Simulation summary

At the LDA level, cubic CoAlSb (F-43m) (remark: without LO-TO splitting) shows a top zone-centre optical mode of 272 cm-1.
At the MACE-MPA-0 (machine-learned potential) level, orthorhombic Mo3Ni (Cmmm) (remark: without LO-TO splitting) shows a top zone-centre optical mode of 198 cm-1.
At the PBEsol level, cubic TiTaNbIr (F-43m) (remark: without LO-TO splitting) shows a top zone-centre optical mode of 261 cm-1.
According to r2SCAN, B2 AuMg (Pm-3m) (ε_biax = +0.75% in the (001) plane) (remark: without LO-TO splitting) has a top zone-centre optical mode of 199 cm-1.
At the HSE06+D3(BJ) level, W2S3Te (Pm) (remark: without LO-TO splitting) shows a top zone-centre optical mode of 440 cm-1.
At the LDA level, NbRh3 (Pm-3m) (remark: without LO-TO splitting) shows a top zone-centre optical mode of 221 cm-1.
According to r2SCAN+D3(BJ), rhombohedral NbBSe (R-3m) (under uniaxial strain of -0.75% in the [1-100] direction) (remark: without LO-TO splitting) has a top zone-centre optical mode of 691 cm-1.
According to HSE06, FrCs3Br4 (Cmmm) (remark: without LO-TO splitting) has a top zone-centre optical mode of 82 cm-1.
According to r2SCAN, tetragonal Sr2Mn3As2O2 (I-4m2) (remark: without LO-TO splitting) has a top zone-centre optical mode of 465 cm-1.
At the optPBE-vdW level, tetragonal CdSiBi2 (I-42d) (under uniaxial strain of +2% in the [100] direction) (remark: without LO-TO splitting) shows a top zone-centre optical mode of 274 cm-1.
According to r2SCAN, tetragonal RbMg4P2As (P4/mmm) (remark: without LO-TO splitting) has a top zone-centre optical mode of 356 cm-1.
At the r2SCAN+D3(BJ) level, orthorhombic potassium cyanide (Pmmn) (shear strain of +4.5% between the [001] and [100] directions) (remark: without LO-TO splitting) shows a top zone-centre optical mode of 2145 cm-1.